Simulation summary

Task: estimate the r²SCAN result for beryllium tetraboride (I4/m).
Answer: calculated band gap 0.00 eV

Q: What does r2SCAN+rVV10, under hydrostatic pressure give for CsGaTe2 (C2/c)?
A: The B (hydrostatic compression) is 13 GPa.

Q: What does phonons at Γ and the response to a field (r2SCAN+rVV10) give for CsNaGa₂Sb₈ (Pmn2₁) (temperature: 600, bands: hse06, carriers: electrons, doping: 19)?
A: The DC dielectric constant specified in the AMSET settings is 18.4 and the effective polar optical phonon energy is 9 meV.

Task: estimate the Boltzmann equation in PET-MAD, on a structure that the potential relaxed and DFT didn't result for Pt3TiO8 (P63mc) (temperature: 300, grain: 50).
Answer: average phonon thermal conductivity at 300 K from Boltzmann transport with an ML potential 25.88 W/mK, maximum directional lattice thermal conductivity κ_lat at T = 300 K (BTE with MLIP force constants) 31.31 W/mK, MLIP-BTE phonon thermal conductivity at 300 K, minimised over all directions 15.02 W/mK, lattice thermal conductivity anisotropy ratio κ_max/κ_min at 300 K (BTE, machine-learned potential) 2.08, average isotopically pure lattice thermal conductivity at 300 K (BTE, machine-learning potential) 26.28 W/mK and mean relative phonon linewidth at 300 K (BTE, machine-learning potential) 0.71 %